LAK on r2SCAN geometries gives an In atom (bonded to 6 O; to 5 O without the defect; 3.79 Å from the defect) at an O vacancy holding two H (charge 0; as two H on metals; the missing O was bonded to 2 Ga and 1 Zn; nearest metals Ga at 1.9 Å, Zn at 2.1 Å, Ga at 2.2 Å, In at 3.4 Å and Ga at 3.7 Å) in low-density non-crystalline InGaZnO4 (mass density 5.24 g/cm³) (remark: such values missed their lab check, which had only other elements; a learned potential made the glass) a quadrupole coupling C_Q of ¹¹⁵In of 219 MHz. HSE06 predicts that a Ge dangling bond (backed by two Si and one Ge) with added H near the interface of SiO2 on relaxed Si0.25Ge0.75(001) (z = 0.9 Å into Si0.25Ge0.75, with z = 0 at interface 1) (remark: one site in one model; a lower structure may be missing; this method missed its lab check) has a binding energy (positive if bound) relative to a free H atom (charge 0 before and after) of 3.25 eV, a binding energy (positive if bound) relative to a free H atom (Fermi level at the VBM of Si0.25Ge0.75) of 3.25 eV, a binding energy (positive if bound) relative to a free H atom (Fermi level at mid-gap of Si0.25Ge0.75) of 3.05 eV and a binding energy (positive if bound) relative to a free H atom (Fermi level at the CBM of Si0.25Ge0.75) of 2.64 eV. r2SCAN+rVV10 gives SiH2(NMe2)2 adsorbed on bare monoclinic HfO2(-111) (undissociated, 0.76 molecules/nm²) a net Bader charge on the adsorbate of 0.18 e and a vacuum level shift on adsorption of -0.32 eV. RPBE//rev-vdW-DF2 gives the balanced reaction MoBr4(g) + 2 CH3CH2OH(g) ⟶ Mo(s) + 4 HBr(g) + 2 CH3CHO(g) (remark: this method missed its lab check, putting depositions too far uphill) an electronic reaction energy of 2.59 eV, a reaction free energy with each gas at 1 bar (200 °C) of 0.12 eV, a reaction free energy with each gas at 1 bar (300 °C) of -0.27 eV and a reaction free energy with each gas at 1 bar (400 °C) of -0.67 eV. LAK on r2SCAN geometries predicts that an O atom (bonded to 2 In and 1 Ga at 1.82 to 2.09 Å) in amorphous In-Ga-Zn-O (In:Ga:Zn = 3:1:1) (non-defective cell, melt-quench realization 4) (remark: such values missed their lab check; a learned potential made the glass) has a quadrupole coupling C_Q of ¹⁷O of 4.81 MHz. HSE06-D3//r2SCAN+rVV10 gives Si2H6 adsorbate on non-crystalline SiO2 with an areal density of 4.1 Si-CH3 groups per nm² (undissociated, 0.69 molecules/nm²) (remark: not checked against measurements; one small patch, and a learned potential made the glass) an adsorption energy (negative if bound) of -0.57 eV. transition-state theory on rev-vdW-DF2//r2SCAN+rVV10 predicts that the reaction EtSH → SEt* + H* (by S-H scission, on the surface's metal atoms; EtSH = ethanethiol) on bare TiN(100) surface (1.16 nm² slab cell, gas phase at 10 Pa) (remark: this method missed its lab check on sticking probabilities; a structure isn't fully relaxed; assumes that the H is carried off) has a log10 of the net rate per site in s⁻¹, ignoring competing reactions (150 °C) of 2.6, a log10 of the net rate per site in s⁻¹, ignoring competing reactions (250 °C) of 2.3, a log10 of the net rate per site in s⁻¹, ignoring competing reactions (350 °C) of 2.0 and a log10 of the net rate per site in s⁻¹, ignoring competing reactions (450 °C) of 1.9. r2SCAN on r2SCAN+rVV10 geometries gives a slab model of the orthorhombic Pca21 ZrO2 (110) surface (free-standing, 8 cation layers) (polar axis [001], F-substituted surfaces, 1 O per 37 Å² on each face exchanged for 2 F apiece) (remark: not checked against measurements) a surface energy (mean of both faces, relative to the crystal and free HF and H2O at 0 K) of 0.29 J/m², an energy relative to the bulk monoclinic (P21/c) phase and free HF and H2O at 0 K of 135.2 meV per cation, an energy of the crystal that it was cut from relative to the bulk monoclinic (P21/c) phase of 50.0 meV per cation, an energy change from the bare film (per O replaced by 2 F, taking up HF and giving off H2O, negative if favorable) of -3.155 eV and a magnitude of the difference between its faces' vacuum levels of 0.00 eV. r2SCAN-D4/SMD//B3LYP-D4 predicts that water-induced Ga–P bond scission in aqueous GaCl2(H2O)-PH2 (a molecular model of GaP) (3 extra explicit H2O, pure water, hydrolysis reaction) (remark: this method missed its lab check; the change with temperature is unreliable; the metal has fewer neighbors than in many solids, so may react far more easily than its film; the metal may hold too few waters; ωB97M-V's barriers on metals are below measured ones) has a log10 of the Eyring rate per bond in s⁻¹ (80 °C, in pure water) of 5.9 and a log10 of the Eyring rate per bond in s⁻¹ (160 °C, in pure water) of 6.0. PBEsol gives Si_i in Ti5Si3 (pentatitanium trisilicide) [P63/mcm] (remark: the same calculation in r2SCAN missed its lab check on diffusion in compounds; a lower path may exist) a migration barrier (in the basal plane) of 4.59 eV and an activation energy of diffusion, formation plus migration (in the basal plane, stoichiometric crystal at 300 °C) of 6.04 eV. LAK gives MgAlSi [Pnma] (crystal structure from r2SCAN, cell edges b, a, c in order of increasing length) a product ρλ of resistivity and mean free path (constant mean free path, along a) of 42.6 ×10⁻¹⁶ Ω m², a product ρλ of resistivity and mean free path (constant mean free path, along b) of 10.1 ×10⁻¹⁶ Ω m², a product ρλ of resistivity and mean free path (constant mean free path, along c) of 13.4 ×10⁻¹⁶ Ω m² and a product ρλ of resistivity and mean free path (constant mean free path, from the conductivity's mean over directions) of 15.2 ×10⁻¹⁶ Ω m². r2SCAN on r2SCAN+rVV10 geometries gives Hf in place of Al at the 180° domain wall on (11-20) in wurtzite AlN (the armchair inversion boundary, charge +1, one defect per 107 Å² of wall, wall moving held flat) (remark: not checked against measurements; uncorrected for its images' field, which can attract the wall) a barrier for the wall to step through the defect (easier direction) of 1.789 eV, a barrier for the wall to step through the defect (harder direction) of 1.789 eV, a highest overall climb for the wall to pass the defect (easier direction) of 2.070 eV and a highest overall climb for the wall to pass the defect (harder direction) of 2.070 eV.